compound, method, remark, calculated Tauc gap [eV]
"amorphous germanium-antimony-tellurium-selenium (32 at.% Ge, 29 at.% Sb, 29 at.% Te and 10 at.% Se)", r2SCAN with HSE06's shift, "a learned potential made the glass; this method failed a lab check: Tauc gap, between like materials", 0.339